First-principles data

We ran DFT-r2SCAN on CrScNa2Se4 [P2/m] and found that its lattice constant a is 6.635 Å, its lattice constant b is 3.846 Å and its lattice constant c is 7.210 Å.
We ran DFT-r2SCAN on AlInPSb [P3m1] and found that its hole mass (harmonic mean over directions) is 0.211 m_e.
When Al3GaHf2 [R-3m] is calculated with WC, the density of states within about 0.4 eV of the Fermi level is 0.365 states/eV per atom.
We ran DFT (LDA) on a neutral antimony-on-silver antisite in Ag2K3RbSb2 [Pm] (32-atom host supercell) and found that its calculated gap between filled and empty levels is 0.000 eV.
We ran rev-vdW-DF2 on a two-dimensional structure of Sn4Ge4Se5Te3 [Pm] (thickness 1 layer) (remark: doubtful) and found that its ionization energy is 4.4 eV.
We ran SCAN+rVV10 on Ti substituting for Ta (site 2 of 2) in HfTaNbC3 [P4mm] (1 in 8) (remark: doubtful: it includes the strain energy of another functional's geometry) and found that its substitution energy is -1.0 eV.
When the (100) surface of HgZn2S3 [Imm2] (3.9 Å film) is calculated with DFT-r2SCAN, the surface energy is 0.3 J/m².
When the (110) surface of Pt4W [I4/m] (film 8.8 angstroms in thickness) is calculated with DFT-r2SCAN, the surface energy is 2.3 J/m².
We ran optB88-vdW on the neutral zirconium self-interstitial in ZrHf2N [Pnna] (32-atom host supercell) and found that its density of states within about 0.4 eV of the Fermi level is 0.640 states/eV per atom.
When the (100) surface of RhCaSb2 [P4/nmm] (film 10.8 angstroms in thickness) is calculated with DFT-PBEsol, the work function is 4.1 eV.
We ran SOGGA11 on GaAlBaO4 [P63] and found that its formation energy is -2.3 eV per atom.
When indium substituting for niobium in rock-salt NbC (1 out of 16) is calculated with TM (remark: doubtful: it includes the strain energy of another functional's geometry), the substitution energy is 5.2 eV.